r2SCAN predicts that Sr<sub>2</sub>CuZn<sub>4</sub>Ga<sub>3</sub> (P-4m2) has a worst-axis ρ<sub>0λ</sub> of 22.2 ×10⁻¹⁶ Ω m².

r2SCAN gives EuGdRuH<sub>6</sub> (F-43m) a ΔH<sub>f</sub> of -0.61 eV atom⁻¹.